{"formula": "amorphous InGaZnO4", "case": "Ga atom (bonded to 4 O; 3.68 Å from the defect) at an O vacancy (charge +2; the missing O was bonded to 2 In and 1 Ga; nearest metals In at 2.3 Å, Ga at 2.9 Å, In at 3.0 Å, Ga at 3.7 Å and Ga at 3.8 Å)", "xc": "HSE06 on r2SCAN geometries", "remark": "such values missed their lab check; a learned potential made the glass", "⁷¹Ga quadrupolar coupling constant C_Q [MHz]": -9.9}